Computed values

r²SCAN+rVV10 predicts that BaAg2Se2 in I4/mmm has an elastic stiffness C11 of 96.5 GPa, an elastic stiffness C12 of 33.2 GPa, an elastic stiffness C13 of 39.6 GPa, an elastic stiffness C33 of 91.9 GPa, an elastic stiffness C44 of 18.7 GPa and an elastic stiffness C66 of 22.4 GPa. r²SCAN+U gives CaFeTaO5 in C2/c (remark: elastically unstable) an elastic stiffness C11 of 116 GPa, an elastic stiffness C12 of 76.7 GPa, an elastic stiffness C13 of 53.2 GPa, an elastic stiffness C22 of 237 GPa, an elastic stiffness C23 of 84.0 GPa and an elastic stiffness C33 of 222 GPa. r²SCAN gives CaCu(SeO3)2 in C2/c an elastic stiffness C44 of 49.3 GPa, an elastic stiffness C55 of 24.5 GPa, an elastic stiffness C66 of 19.4 GPa, an elastic stiffness C15 of 4.7 GPa, an elastic stiffness C25 of 12.6 GPa and an elastic stiffness C35 of 14.5 GPa. r²SCAN+U predicts that Mn2FeGaO6 in P1 has an elastic stiffness C11 of 337 GPa, an elastic stiffness C12 of 154 GPa, an elastic stiffness C13 of 127 GPa, an elastic stiffness C22 of 307 GPa, an elastic stiffness C23 of 132 GPa and an elastic stiffness C33 of 300 GPa. r²SCAN predicts that MnAu6Zn8 in R-3 has an elastic stiffness C15 of 6.1 GPa. r²SCAN predicts that Ca2PtCu in P21/m has an elastic stiffness C44 of 33.0 GPa, an elastic stiffness C55 of 25.7 GPa, an elastic stiffness C66 of 32.4 GPa, an elastic stiffness C15 of -1.4 GPa, an elastic stiffness C25 of 1.5 GPa and an elastic stiffness C35 of 6.2 GPa. r²SCAN+rVV10 gives C5H5AgN2O2 in P21/c an elastic stiffness C11 of 107 GPa, an elastic stiffness C12 of 25.7 GPa, an elastic stiffness C13 of 33.9 GPa, an elastic stiffness C22 of 25.4 GPa, an elastic stiffness C23 of 25.0 GPa and an elastic stiffness C33 of 47.0 GPa. r²SCAN+rVV10 predicts that Pb2Ti3O8 in C2/m has an elastic stiffness C46 of -8.7 GPa. r²SCAN predicts that Ba4Rh3NbO12 in R-3m has an elastic stiffness C11 of 230 GPa, an elastic stiffness C12 of 82.0 GPa, an elastic stiffness C13 of 90.1 GPa, an elastic stiffness C33 of 270 GPa, an elastic stiffness C44 of 43.8 GPa and an elastic stiffness C14 of 1.3 GPa. r²SCAN gives Ca2PdGa3 in Cm an elastic stiffness C11 of 91.3 GPa, an elastic stiffness C12 of 43.3 GPa, an elastic stiffness C13 of 43.2 GPa, an elastic stiffness C22 of 127 GPa, an elastic stiffness C23 of 41.8 GPa and an elastic stiffness C33 of 101 GPa. r²SCAN+rVV10 predicts that Sn2O(C4O4)·H2O in C2/m has an elastic stiffness C46 of -0.6 GPa. r²SCAN+rVV10 gives PdH2S4O14 in P21/c an elastic stiffness C11 of 63.1 GPa, an elastic stiffness C12 of 18.1 GPa, an elastic stiffness C13 of 14.0 GPa, an elastic stiffness C22 of 56.3 GPa, an elastic stiffness C23 of 15.8 GPa and an elastic stiffness C33 of 27.8 GPa.